[optB88-vdW//rev-vdW-DF2] bond cleavage in Si2H6* to yield SiH3SiH2* and H* on Ir(111) with an acetylacetonate adlayer of 3.1 ligands nm⁻², 1.61 nm² cell, acac: acetylacetonate (remark: not checked against measurements; it may split as it lands; the layer rearranges into a lower form than its reference; the layer rearranges into a higher form than its reference, and a lower one may exist; the layer has a lower arrangement that the search missed; the search may have missed a lower arrangement of the layer): reaction energy (each species adsorbed separately) = -1.12 eV
[PBEsol ΔSCF on HSE06 geometries] SiO2 on 4H-SiC(0001) and (000-1) (model 2), C atom (bonded to 4 Si at 1.89 to 1.94 Å; 1.9 Å from the defect's centre; 1.3 Å into the 4H-SiC from the interface at the Si face (0001) of 4H-SiC) at a Si dangling bond (backed by three C) (charge 0; spin moment 1 μB; 0.8 Å into the 4H-SiC from the interface at the Si face (0001) of 4H-SiC) in a stack (remark: atoms' shifts narrowly missed their lab check; one small model of the interface; the mean of any spin-split line): core-level C 1s binding-energy shift (relative to the same atom without the defect) = 0.07 eV
[r2SCAN ΔSCF on r2SCAN+rVV10 geometries] Si(100)-(2×1) with two H atoms per dimer, one at each end, Br atom (bonded to Si of the surface; one of 2 alike) of reacted Br2 (split into 2 × Br (on Si)), coverage 0.85 per nm² (remark: its lab check passed, but had no case like this; other products may be lower): core-level Br 3d5/2 binding energy (from the vacuum level of the adsorbate-free surface, calibrated to one measured line) = 74.07 eV
[PBEsol ΔSCF on r2SCAN+rVV10 geometries] bare hexagonal La2O3(0001) surface, surface O atom (bonded to 3 La, and to Hf of the adsorbate; 0.5 Å above the adsorbate-free surface's top heavy atom) beside the adsorbed product of the step HfCl4 → HfCl3* + Cl*, coverage 0.83 per nm² (remark: its lab check passed, but had no case like this; the product may have lower forms; a little less sure, as it converged slowly): core-level O 1s binding energy (from the vacuum level of the adsorbate-free surface, calibrated to one measured line) = 534.34 eV
[LAK + Landauer transport] bcc W(110) / Rh2Si-terminated MnP-type RhSi(101) junction, listed from the bottom up, matched at 11:3 surface cells, strained by up to 2.2%, each crystal's close-packed rows turned from the last one's by 4° (remark: the same calculation in r2SCAN missed its lab check on sharp joins of pure metals; an idealized interface; may not be converged; sensitive to the cell, as the crystal has few channels): specific resistance = 6.03 fΩ m², mean electron reflection probability (incident from the lower W) = 84.7 %, mean electron reflection probability (incident from the upper RhSi) = 44.7 %, Landauer conductance per area = 0.1072 ×10¹⁵ S/m²
[RPBE//rev-vdW-DF2] Mo/N-terminated β-Mo2N(001) with adsorbed MoO2Br (remark: the same calculation in rev-vdW-DF2 missed its lab check): adsorption energy (negative if bound) = -3.89 eV, formation energy (against Mo(s), HBr(g), H2O(g) and H2(g)) = -2.66 eV
[HSE06-D3//r2SCAN+rVV10] Pt(MeCp)Me3 adsorbed on a free monolayer of MoS2, with one top S in 16 missing, coverage 0.72 per nm², intact (remark: not checked against measurements; a bond of the surface opens): adsorption energy (negative if bound) = -0.95 eV
[r2SCAN+rVV10] La–Ti co-doped polar o-phase Hf0.5Zr0.5O2 (Pca2_1) with La on 6.25% and Ti on 3.12% of cation sites, compensated by vacancies on 1.56% of O sites, stress-free, one quasi-random Zr15Hf14La2TiO63 cell (remark: not checked against measurements): lattice constant a = 5.271 Å, lattice constant b = 5.063 Å, lattice constant c = 5.102 Å
[RPBE//rev-vdW-DF2] cyclo[C(CHCH)CHCHCHCH] adsorbed on Rh(211) (remark: the same calculation in rev-vdW-DF2 missed its lab check): formation energy (against CH4(g) and H2(g)) = 8.32 eV
[HSE06 on r2SCAN+rVV10 geometries] wurtzite Al0.67Sc0.33N doped with 16.7% B on the cation sites, stress-free, one quasi-random Al24Sc16B8N48 cell (remark: this method missed its lab check): calculated band gap (counting any defect levels) = 3.39 eV
[transition-state theory on PBEsol] single nickel adatom on one pseudomorphic layer of Ni on Cu(111) (remark: not checked against measurements; the added element's arrangement is assumed; only a scale, as the barrier is under 3 kT): rate per path of hopping in the easiest direction (100 °C) = 1.7e+11 s⁻¹, rate per path of hopping in the easiest direction (250 °C) = 3.8e+11 s⁻¹, rate per path of hopping in the easiest direction (400 °C) = 6.1e+11 s⁻¹
[rev-vdW-DF2//r2SCAN+rVV10] bare AlN(10-10), etch step Br2(g) → Br (on 1 Al and 1 N) + Br (on 1 Al) (Br2 breaking its Br-Br bond), 0.93 nm² cell (remark: not checked against measurements): adsorption energy before reaction (negative if bound) = -1.58 eV, reaction energy (from the separated reactants to the product) = -2.49 eV